First-principles data

formula & symmetry & functional & remark & energy of mixing from Ca2Ir2Ga and Ca2Ir2Al in the Immm structure [meV/atom] \\
\hline
orthorhombic AlCa$_{6}$Ga$_{2}$Ir$_{6}$ & No. 71 & MS1 & doubtful: it includes the strain energy of another functional's geometry & -0.243 \\